Computed values

| Compound | Space group | Case | Theory | Remark | Mean electron effective mass [electron masses] |
|---|---|---|---|---|---|
| Li2Ga2Se3S | Fmm2, No. 42 | - | DFT-r2SCAN | - | 0.38 |
| C13H10N4O5 | C2, No. 5 | - | DFT (LDA) | doubtful | 3.57 |
| CdGe2O5 | P-1, No. 2 | - | DFT-r2SCAN | - | 0.26 |
| Cd8SeS3Te4 | C2, No. 5 | - | DFT-r2SCAN | - | 0.11 |
| In4Ga4Se7Te | P3m1, No. 156 | - | r2SCAN+D3(BJ) | - | 0.13 |
| ZnWO4 | P2/c | at 5 GPa | DFT-r2SCAN | - | 1.45 |
| C4Cl3CoO4Ge | R3, No. 146 | at 2 GPa | r2SCAN+rVV10 | - | 1.84 |
| RbAlSe2O8 | P-3m1, No. 164 | at 8 GPa | DFT-PBEsol | - | 0.50 |